Computed values

r²SCAN+rVV10 predicts that a shorted capacitor of tetragonal (P4mm) PbTiO3 (001) between SrO-ended SrNbO3(001) electrodes (17 cation planes thick, ending in TiO2, cubic perovskite SrNbO3 strained to fit the film, abrupt single-domain model, at the interface that the polarization points toward) (remark: not checked against measurements) has an areal number density of film Ti to electrode Sr contacts of 26.6 per nm², a min. contact length (film Ti to electrode Sr) of 3.31 Å, an average length of interfacial contacts between Ti atoms of the film and Sr atoms of the electrode of 3.31 Å, an areal number density of film Pb to electrode Sr contacts of 6.6 per nm², a min. contact length (film Pb to electrode Sr) of 3.80 Å and an average length of interfacial contacts between Pb atoms of the film and Sr atoms of the electrode of 3.80 Å.
r²SCAN+rVV10 gives tetragonal (P4mm) PbTiO3(001) sandwiched between SrO-terminated SrIrO3(001) electrodes under short-circuit conditions (17 cation planes thick, ending in TiO2, cubic perovskite SrIrO3 strained to fit the film, abrupt single-domain model, at the interface that the polarization points toward) (remark: not checked against measurements) an areal number density of film Ti to electrode Sr contacts of 26.6 per nm², a min. contact length (film Ti to electrode Sr) of 3.40 Å, an average length of interfacial contacts between Ti atoms of the film and Sr atoms of the electrode of 3.40 Å, an areal number density of film Pb to electrode Sr contacts of 6.6 per nm², a min. contact length (film Pb to electrode Sr) of 3.96 Å and an average length of interfacial contacts between Pb atoms of the film and Sr atoms of the electrode of 3.96 Å.